Relaxed structures from a DFT study of W on C's site at the 90° Shockley partial in C (Fd-3m)

They can include metastable forms and reference structures, such as a clean host or a free molecule. Learned potentials proposed many of the starting structures, and made any amorphous part.

The defect in the dipole's cell (C575W, charge -1, net moment 1 μB), relaxed in r2SCAN:
576
Lattice="12.3639 -12.4029 0.0097 13.8274 12.4029 -0.0127 0 0 10.0687" pbc="T T T"
C 12.92 -10.568 0.016
C 14.332 -10.035 0.018
C 9.901 -8.524 0.011
C 14.274 -8.491 0.013
C 11.355 -7.994 0.012
C 15.699 -7.959 0.01
C 6.916 -6.449 0.013
C 11.336 -6.44 0.01
C 15.688 -6.434 0.009
C 8.392 -5.918 0.004
C 12.797 -5.925 0.011
C 17.13 -5.928 0.003
C 12.819 -4.379 0.011
C 17.151 -4.409 0.009
C 14.286 -3.872 0.011
C 18.599 -3.927 0.021
C 5.4 -3.84 0.004
C 9.897 -3.84 0.007
C 22.851 -2.454 0.002
C 18.645 -2.4 0.039
C 9.96 -2.287 0.01
C 14.355 -2.329 0.012
C 2.361 -1.81 0.016
C 11.478 -1.79 0.01
C 15.823 -1.829 0.011
C 15.939 -0.276 0.018
C 2.197 -0.243 0.034
C 11.627 -0.245 0.021
C 17.426 0.205 0
C 0.711 0.265 0.018
C 4.979 0.32 0.047
C 13.11 0.26 0.011
C 22.334 1.744 0
C 13.249 1.805 0.01
C 17.64 1.77 0.002
C 4.831 1.894 0.007
C 8.996 1.926 0.019
C 14.735 2.318 0.009
C 19.199 2.331 0.037
C 23.789 2.321 -0.001
C 10.429 2.372 0.008
C 10.486 3.895 0.005
C 14.81 3.864 0.006
C 19.231 3.878 0.038
C 11.933 4.389 0.004
C 16.292 4.378 0.007
C 20.747 4.374 0.009
C 7.64 5.943 -0.005
C 11.958 5.918 0.002
C 16.313 5.932 0.004
C 9.084 6.426 0.006
C 13.402 6.438 0
C 17.782 6.461 0.005
C 9.085 7.931 0.016
C 13.387 7.979 -0.002
C 17.765 8.02 -0.001
C 10.516 8.441 -0.002
C 14.823 8.508 -0.002
C 14.76 10.054 -0.002
C 11.87 10.531 -0.007
C 20.093 -1.96 0.126
C 8.774 0.445 0.175
C 20.473 -0.525 0.655
C 7.271 0.458 0.844
C 6.944 1.943 1.139
C 7.662 -3.809 1.235
C 7.674 -2.23 1.205
C 21.938 -0.481 1.153
C 8.325 2.472 1.249
C 5.48 4.458 1.231
C 10.743 -10.592 1.268
C 12.169 -10.052 1.271
C 12.103 -8.505 1.27
C 16.423 -8.469 1.262
C 9.141 -8.026 1.269
C 13.54 -7.981 1.27
C 9.126 -6.448 1.265
C 13.523 -6.44 1.269
C 17.842 -6.441 1.255
C 19.286 -5.962 1.264
C 6.175 -5.925 1.272
C 10.6 -5.925 1.269
C 14.97 -5.924 1.268
C 19.296 -4.466 1.276
C 10.617 -4.365 1.269
C 14.992 -4.391 1.268
C 6.169 -4.339 1.261
C 20.733 -3.996 1.311
C 12.102 -3.86 1.271
C 16.444 -3.894 1.268
C 20.742 -2.512 1.35
C 16.503 -2.357 1.269
C 3.13 -2.315 1.275
C 12.17 -2.314 1.273
C 22.147 -1.985 1.272
C 17.953 -1.883 1.278
C 4.59 -1.756 1.283
C 13.658 -1.808 1.271
C 9.263 -1.739 1.252
C 13.78 -0.261 1.274
C 18.068 -0.324 1.263
C 4.436 -0.196 1.344
C 9.514 -0.191 1.314
C 15.256 0.244 1.268
C 24.755 0.239 1.254
C 2.892 0.296 1.305
C 10.97 0.28 1.287
C 19.894 1.715 1.328
C 11.099 1.827 1.271
C 15.428 1.792 1.27
C 2.71 1.857 1.269
C 21.522 2.212 1.266
C 12.562 2.327 1.269
C 16.953 2.298 1.272
C 4.098 2.405 1.26
C 21.485 3.823 1.26
C 12.635 3.868 1.264
C 17.016 3.856 1.271
C 8.346 3.955 1.257
C 9.786 4.417 1.261
C 14.099 4.381 1.264
C 18.51 4.382 1.285
C 9.804 5.925 1.264
C 14.125 5.925 1.261
C 18.522 5.949 1.272
C 11.242 6.428 1.261
C 15.583 6.448 1.261
C 11.234 7.948 1.26
C 15.566 8 1.258
C 12.656 8.485 1.257
C 17.019 8.536 1.259
C 12.602 10.026 1.252
C 14.009 10.566 1.256
C 13.863 12.138 1.258
C 19.534 0.136 1.533
C 7.369 -0.158 2.318
C 6.204 2.47 2.436
C 12.923 -10.568 2.531
C 14.334 -10.033 2.535
C 9.901 -8.53 2.526
C 14.274 -8.493 2.529
C 11.356 -7.996 2.527
C 15.698 -7.968 2.526
C 6.916 -6.457 2.527
C 11.336 -6.442 2.527
C 15.686 -6.442 2.525
C 8.389 -5.921 2.521
C 12.796 -5.926 2.527
C 17.123 -5.94 2.519
C 12.818 -4.381 2.528
C 17.138 -4.43 2.525
C 8.395 -4.337 2.512
C 18.578 -3.968 2.527
C 14.284 -3.873 2.527
C 5.432 -3.81 2.524
C 9.891 -3.835 2.528
C 18.594 -2.482 2.541
C 22.846 -2.432 2.528
C 9.943 -2.278 2.533
C 14.351 -2.332 2.527
C 5.391 -2.214 2.516
C 2.354 -1.812 2.529
C 11.469 -1.787 2.537
C 15.815 -1.834 2.526
C 7.02 -1.695 2.452
C 15.931 -0.283 2.52
C 24.058 -0.299 2.489
C 2.192 -0.243 2.54
C 17.392 0.186 2.502
C 22.532 0.177 2.451
C 0.716 0.265 2.524
C 13.105 0.26 2.542
C 17.647 1.746 2.544
C 13.249 1.806 2.53
C 22.339 1.751 2.498
C 4.806 1.943 2.527
C 8.964 1.875 2.518
C 10.414 2.348 2.526
C 14.736 2.317 2.527
C 23.794 2.317 2.508
C 19.253 3.831 2.55
C 10.478 3.882 2.52
C 14.811 3.864 2.524
C 6.201 3.964 2.472
C 7.632 4.448 2.508
C 11.93 4.382 2.521
C 16.295 4.377 2.525
C 20.75 4.353 2.524
C 7.64 5.945 2.518
C 11.956 5.913 2.519
C 16.316 5.936 2.521
C 9.088 6.419 2.527
C 13.401 6.435 2.518
C 17.79 6.469 2.522
C 9.089 7.918 2.539
C 13.387 7.976 2.515
C 17.775 8.038 2.517
C 10.513 8.446 2.525
C 14.822 8.506 2.515
C 14.758 10.052 2.513
C 11.865 10.535 2.509
C 19.978 -1.964 2.644
C 11.616 -0.244 2.553
C 8.821 0.316 2.555
C 19.241 2.247 2.576
C 5.029 0.448 2.698
C 19.624 -0.461 2.965
C 6.519 0.454 3.377
C 18.132 -0.45 3.643
C 21.969 -0.332 3.725
C 6.847 1.932 3.671
C 10.739 -10.593 3.783
C 12.168 -10.054 3.788
C 12.101 -8.507 3.788
C 16.421 -8.464 3.789
C 9.154 -8.01 3.786
C 13.539 -7.983 3.788
C 9.134 -6.442 3.781
C 13.522 -6.442 3.787
C 17.843 -6.442 3.775
C 19.286 -5.957 3.785
C 6.176 -5.932 3.784
C 10.604 -5.922 3.785
C 14.967 -5.929 3.785
C 19.295 -4.456 3.792
C 10.62 -4.365 3.785
C 14.989 -4.397 3.786
C 6.169 -4.344 3.779
C 20.735 -3.981 3.804
C 12.105 -3.86 3.787
C 16.435 -3.905 3.784
C 7.657 -3.811 3.77
C 20.726 -2.477 3.829
C 16.487 -2.38 3.787
C 3.12 -2.323 3.781
C 12.175 -2.316 3.789
C 7.666 -2.227 3.753
C 17.92 -1.938 3.775
C 22.105 -1.913 3.769
C 4.558 -1.757 3.779
C 13.664 -1.808 3.788
C 9.224 -1.74 3.812
C 13.795 -0.262 3.791
C 4.287 -0.188 3.841
C 15.278 0.244 3.782
C 24.744 0.241 3.756
C 2.843 0.29 3.807
C 10.92 0.286 3.823
C 20.125 1.728 3.841
C 11.089 1.827 3.791
C 15.434 1.791 3.786
C 2.706 1.861 3.787
C 12.56 2.325 3.786
C 16.953 2.293 3.784
C 21.582 2.287 3.786
C 4.098 2.42 3.787
C 8.289 2.39 3.76
C 21.521 3.849 3.778
C 8.329 3.916 3.767
C 12.634 3.867 3.781
C 17.019 3.851 3.782
C 9.778 4.394 3.776
C 14.099 4.38 3.78
C 18.518 4.363 3.788
C 5.482 4.453 3.752
C 9.8 5.906 3.778
C 14.124 5.924 3.777
C 18.526 5.941 3.779
C 11.242 6.419 3.776
C 15.582 6.447 3.777
C 11.235 7.942 3.773
C 15.564 7.998 3.773
C 12.657 8.484 3.772
C 17.014 8.534 3.772
C 12.603 10.029 3.767
C 14.012 10.567 3.77
C 13.866 12.137 3.763
C 9.368 -0.196 3.861
C 20.515 0.166 3.938
C 6.427 -0.176 4.831
C 9.905 -8.525 5.046
C 14.274 -8.492 5.048
C 11.358 -7.993 5.047
C 15.698 -7.96 5.045
C 6.917 -6.456 5.043
C 11.337 -6.44 5.045
C 15.687 -6.435 5.044
C 8.392 -5.924 5.037
C 12.797 -5.925 5.046
C 17.129 -5.93 5.037
C 12.82 -4.379 5.046
C 17.148 -4.412 5.043
C 8.4 -4.346 5.028
C 14.287 -3.872 5.045
C 18.595 -3.934 5.05
C 5.4 -3.839 5.037
C 9.897 -3.841 5.042
C 22.842 -2.437 5.022
C 5.342 -2.286 5.028
C 9.96 -2.288 5.045
C 14.356 -2.328 5.046
C 2.362 -1.809 5.05
C 11.478 -1.79 5.046
C 15.827 -1.832 5.041
C 6.797 -1.721 4.963
C 15.985 -0.286 5.015
C 24.094 -0.294 5.013
C 17.52 0.195 4.987
C 22.644 0.177 4.981
C 13.113 0.259 5.046
C 17.684 1.746 5.017
C 13.251 1.804 5.044
C 22.364 1.752 5.04
C 4.831 1.893 5.042
C 14.739 2.315 5.041
C 23.802 2.324 5.039
C 6.205 2.449 4.968
C 10.429 2.371 5.043
C 19.259 3.832 5.038
C 10.486 3.893 5.039
C 14.812 3.862 5.038
C 6.196 3.953 5.001
C 7.63 4.438 5.022
C 11.933 4.388 5.038
C 16.294 4.375 5.037
C 20.752 4.356 5.035
C 7.64 5.938 5.028
C 11.959 5.916 5.035
C 16.314 5.932 5.034
C 9.089 6.411 5.031
C 13.402 6.438 5.034
C 17.783 6.464 5.032
C 9.091 7.907 5.034
C 13.388 7.978 5.032
C 17.764 8.022 5.029
C 10.514 8.443 5.021
C 14.823 8.508 5.032
C 14.761 10.054 5.032
C 11.866 10.534 5.018
C 12.921 -10.568 5.051
C 14.332 -10.035 5.052
C 18.634 -2.407 5.055
C 20.085 -1.967 5.102
C 2.197 -0.243 5.067
C 11.627 -0.246 5.057
C 0.712 0.265 5.05
C 4.979 0.32 5.082
C 8.996 1.926 5.054
C 19.253 2.241 5.052
C 8.773 0.445 5.211
C 20.387 -0.468 5.299
C 7.272 0.458 5.879
C 21.914 -0.471 6.13
C 7.675 -2.229 6.239
C 6.944 1.943 6.174
C 10.744 -10.591 6.305
C 12.17 -10.052 6.308
C 12.103 -8.505 6.306
C 16.423 -8.469 6.297
C 9.143 -8.026 6.303
C 13.541 -7.981 6.305
C 9.127 -6.447 6.299
C 13.524 -6.438 6.304
C 17.841 -6.441 6.29
C 19.284 -5.963 6.298
C 6.176 -5.923 6.299
C 10.601 -5.924 6.303
C 14.971 -5.923 6.303
C 19.296 -4.466 6.304
C 10.619 -4.364 6.303
C 14.995 -4.388 6.303
C 6.169 -4.338 6.292
C 20.745 -4.024 6.302
C 12.104 -3.859 6.305
C 16.449 -3.89 6.302
C 7.662 -3.808 6.268
C 20.756 -2.566 6.306
C 16.512 -2.351 6.302
C 3.13 -2.315 6.309
C 12.174 -2.313 6.307
C 22.134 -1.972 6.273
C 17.964 -1.874 6.304
C 4.59 -1.756 6.318
C 13.666 -1.806 6.305
C 9.264 -1.739 6.286
C 13.798 -0.262 6.3
C 18.101 -0.318 6.28
C 9.515 -0.191 6.349
C 19.556 0.135 6.328
C 15.296 0.245 6.289
C 24.751 0.24 6.28
C 2.891 0.296 6.339
C 10.972 0.28 6.322
C 19.902 1.713 6.338
C 11.1 1.828 6.306
C 15.442 1.79 6.294
C 2.71 1.857 6.304
C 21.527 2.209 6.302
C 12.564 2.326 6.303
C 16.965 2.291 6.293
C 4.098 2.405 6.295
C 8.325 2.472 6.284
C 21.489 3.823 6.293
C 12.635 3.867 6.298
C 17.02 3.854 6.29
C 8.346 3.955 6.292
C 9.786 4.416 6.296
C 14.1 4.38 6.296
C 18.512 4.388 6.285
C 5.479 4.457 6.266
C 9.805 5.922 6.296
C 14.125 5.925 6.294
C 18.522 5.952 6.284
C 11.242 6.428 6.292
C 15.583 6.448 6.293
C 11.234 7.95 6.287
C 15.566 8 6.291
C 12.655 8.486 6.287
C 17.019 8.537 6.291
C 12.6 10.027 6.282
C 14.008 10.567 6.286
C 13.86 12.138 6.286
C 4.436 -0.196 6.379
C 20.078 -0.638 7.422
C 7.369 -0.158 7.353
C 8.396 -4.333 7.546
C 22.848 -2.438 7.547
C 5.391 -2.215 7.549
C 20.066 -2.049 7.532
C 7.021 -1.695 7.486
C 24.058 -0.298 7.512
C 22.537 0.166 7.509
C 22.322 1.746 7.544
C 23.785 2.316 7.548
C 6.203 2.47 7.471
C 19.229 3.888 7.536
C 6.201 3.965 7.507
C 20.749 4.377 7.547
C 7.631 4.451 7.543
C 17.79 6.468 7.549
C 13.385 7.977 7.548
C 17.775 8.037 7.547
C 10.514 8.446 7.546
C 14.82 8.506 7.548
C 14.756 10.052 7.546
C 11.863 10.536 7.534
C 12.921 -10.568 7.567
C 14.333 -10.033 7.57
C 9.9 -8.527 7.562
C 14.274 -8.492 7.564
C 11.355 -7.995 7.562
C 15.699 -7.966 7.56
C 6.917 -6.448 7.556
C 11.337 -6.44 7.562
C 15.688 -6.439 7.56
C 8.391 -5.914 7.554
C 12.798 -5.924 7.562
C 17.126 -5.935 7.554
C 12.821 -4.379 7.562
C 17.144 -4.421 7.56
C 14.289 -3.87 7.562
C 18.583 -3.948 7.563
C 5.432 -3.81 7.557
C 9.892 -3.833 7.562
C 18.622 -2.447 7.563
C 9.945 -2.277 7.567
C 14.361 -2.327 7.562
C 2.353 -1.812 7.563
C 11.472 -1.786 7.57
C 15.832 -1.826 7.562
C 15.956 -0.275 7.551
C 2.189 -0.243 7.573
C 11.621 -0.244 7.584
C 17.439 0.209 7.563
C 0.712 0.265 7.557
C 8.821 0.316 7.59
C 13.116 0.261 7.57
C 13.254 1.805 7.561
C 17.647 1.773 7.571
C 4.806 1.943 7.561
C 8.964 1.875 7.552
C 10.415 2.349 7.56
C 14.742 2.316 7.556
C 19.203 2.35 7.559
C 10.478 3.884 7.556
C 14.814 3.863 7.554
C 11.93 4.383 7.555
C 16.296 4.377 7.552
C 7.64 5.949 7.552
C 11.956 5.915 7.552
C 16.316 5.936 7.55
C 9.087 6.423 7.56
C 13.401 6.436 7.551
C 9.09 7.922 7.563
C 5.028 0.448 7.733
C 6.519 0.454 8.411
C 6.847 1.932 8.705
C 10.733 -10.595 8.818
C 12.164 -10.054 8.823
C 12.1 -8.507 8.822
C 16.421 -8.463 8.823
C 9.156 -7.993 8.82
C 13.539 -7.982 8.822
C 9.138 -6.432 8.816
C 13.523 -6.44 8.821
C 17.845 -6.438 8.809
C 6.175 -5.927 8.818
C 10.605 -5.916 8.819
C 14.969 -5.926 8.819
C 19.287 -5.949 8.819
C 10.623 -4.362 8.819
C 14.993 -4.393 8.821
C 19.297 -4.445 8.828
C 6.168 -4.343 8.813
C 20.736 -3.969 8.841
C 12.107 -3.858 8.82
C 16.442 -3.896 8.82
C 7.658 -3.81 8.804
C 20.752 -2.464 8.849
C 16.508 -2.37 8.824
C 3.12 -2.324 8.815
C 12.178 -2.314 8.822
C 7.667 -2.227 8.787
C 17.953 -1.889 8.831
C 22.146 -1.938 8.809
C 4.557 -1.758 8.813
C 13.668 -1.806 8.821
C 9.225 -1.74 8.845
C 18.034 -0.376 8.833
C 22.051 -0.424 8.793
C 13.798 -0.26 8.823
C 15.279 0.248 8.818
C 24.741 0.239 8.795
C 2.841 0.289 8.841
C 11.091 1.828 8.824
C 15.431 1.796 8.818
C 2.705 1.861 8.821
C 19.99 2.066 8.812
C 12.562 2.325 8.818
C 16.941 2.306 8.818
C 21.548 2.326 8.811
C 4.098 2.421 8.821
C 8.29 2.391 8.794
C 8.329 3.919 8.801
C 12.635 3.867 8.815
C 17.012 3.861 8.816
C 21.528 3.882 8.812
C 9.776 4.4 8.812
C 14.1 4.38 8.813
C 18.504 4.387 8.818
C 5.483 4.456 8.786
C 9.798 5.916 8.815
C 14.125 5.924 8.811
C 18.521 5.949 8.813
C 11.24 6.422 8.81
C 15.582 6.446 8.81
C 11.233 7.944 8.807
C 15.564 7.997 8.807
C 12.655 8.485 8.806
C 17.015 8.531 8.807
C 12.6 10.029 8.801
C 14.009 10.567 8.804
C 13.862 12.138 8.799
C 4.286 -0.189 8.875
C 9.369 -0.195 8.894
C 10.923 0.287 8.855
W 20.032 0.193 8.985
C 6.427 -0.176 9.865
C 6.796 -1.721 9.997
C 22.64 0.151 10.032
C 6.205 2.45 10.002
C 6.197 3.955 10.035
C 8.401 -4.344 10.063
C 5.342 -2.287 10.063
C 24.102 -0.295 10.065
C 7.631 4.441 10.057
